Simulation summary

* LaRu2GeSi in I4mm, (100) surface, 4.2 Å film: HSE06 (remark: doubtful: it includes the strain energy of another functional's geometry) surface energy 2.0 J/m²
* Co3Pt2Ni4 (100) surface in C2/m, 11.4 Å film: HSE06 (remark: doubtful: it includes the strain energy of another functional's geometry) surface energy 1.6 J/m²
* Np2Ni2In (100) surface in P4/mbm, 7.0 Å film: HSEsol (remark: not the ground state; doubtful: it includes the strain energy of another functional's geometry) surface energy 1.4 J/m²
* LiScIrSb (110) surface in F-43m, 11.3 Å film: vdW-DF3-opt2 (remark: doubtful: it includes the strain energy of another functional's geometry) surface energy 1.3 J/m²
* Pt4Cu5Al (100) surface in P-1, 8.4 Å film: r2SCAN surface energy 1.9 J/m²
* CaPdIn2 (001) surface in Cmcm, 3.9 Å film: HSE06 (remark: doubtful: it includes the strain energy of another functional's geometry) surface energy 1.1 J/m²
* Nb5Mo4 (0001) surface in P-3m1, 8.3 Å film: PET-MAD-S 1.6 (machine-learned potential) surface energy 2.7 J/m²
* CsYMnBr6 in P312, (11-20) surface, 7.0 Å film: LDA (remark: doubtful: it includes the strain energy of another functional's geometry) surface energy 0.2 J/m²
* CuAlSe2 (copper aluminum diselenide) in R3m, (11-20) slab, 11.9 Å film: r2SCAN+rVV10 surface energy 0.4 J/m²
* Ta5Cu (110) surface in C2/m, 9.6 Å film: HSE12s (remark: doubtful: it includes the strain energy of another functional's geometry) surface energy 2.9 J/m²
* SrCuMnTe3 (010) surface in P21/m, 8.3 Å film: HSE06 (remark: doubtful: it includes the strain energy of another functional's geometry) surface energy 0.3 J/m²
* V4InAlC2 in P-6m2, (11-20) surface, 5.9 Å film: HSE06 (remark: doubtful: it includes the strain energy of another functional's geometry) surface energy 2.6 J/m²
* BaAg2GaGe (100) surface in P4/nmm, 6.8 Å film: r2SCAN surface energy 0.8 J/m²
* CaBi (10-10) surface in P63/mmc, 4.2 Å film: r2SCAN+SOC (remark: doubtful: it includes the strain energy of another functional's geometry) surface energy 0.6 J/m²
* Mg2YAu2 in I4/mmm, (100) surface, 6.1 Å film: r2SCAN+SOC (remark: doubtful: it includes the strain energy of another functional's geometry) surface energy 1.0 J/m²
* MnFe2Ga in Immm, (100) surface, 8.8 Å film: HSE06 (remark: doubtful: it includes the strain energy of another functional's geometry) surface energy 1.4 J/m²
* Zr2Ti3Si4 in P21/c, (010) surface, 6.8 Å film: r2SCAN surface energy 2.5 J/m²
* Y2ZrAs3 (110) surface in I4/mmm, 11.3 Å film: HSEsol (remark: doubtful: it includes the strain energy of another functional's geometry) surface energy 0.7 J/m²
* Nb2CN (100) surface in Imm2, 7.4 Å film: PBEsol surface energy 3.0 J/m²
* Ba2AuN (11-20) surface in R-3m, 18.0 Å film: r2SCAN surface energy 0.5 J/m²
* Nb5Cr4Fe in P4/mmm, (101) surface, 6.0 Å film: r2SCAN surface energy 2.5 J/m²
* LiZnPO4 (lithium zinc phosphate) in I-4, (100) slab, 4.7 Å film: HSE06 surface energy 0.6 J/m²
* GaAl3PSb3 (11-20) surface in R3m, 10.6 Å film: r2SCAN surface energy 0.6 J/m²
* Ni8Sb in I4/mmm, (001) surface, 3.6 Å film: PET-OMat-S (machine-learned potential) surface energy 1.9 J/m²
* Nb3Ru (001) surface in Cmcm, 4.5 Å film: MS-B86bl (remark: doubtful: it includes the strain energy of another functional's geometry) surface energy 2.5 J/m²
* Ga3Al2P4Sb (010) surface in Imm2, 7.9 Å film: r2SCAN+rVV10 surface energy 1.0 J/m²
* hexagonal barium bromide (10-10) surface in P-62m, 14.6 Å film: PBEsol surface energy 0.2 J/m²
* MgTi2Pt2 (100) surface in P4/mbm, 7.5 Å film: PBEsol surface energy 2.3 J/m²
* Au2Cu3InSn6 in R-3, (11-20) surface, 7.5 Å film: r2SCAN surface energy 0.6 J/m²
* rock-salt InAs in Fm-3m, (110) surface, 4.0 Å film: PET-MAD-S 1.6 (machine-learned potential) surface energy 0.4 J/m²; vs experimental value: InAs (F-43m): surface energy = 0.43 J/m² (single crystal, (110) face, indentation)
* Mg4Pd2GaAl (11-20) surface in P-6m2, 6.6 Å film: r2SCAN surface energy 1.1 J/m²
* CaCu2GeS4 (100) surface in I-42m, 5.8 Å film: HSE06 surface energy 0.6 J/m²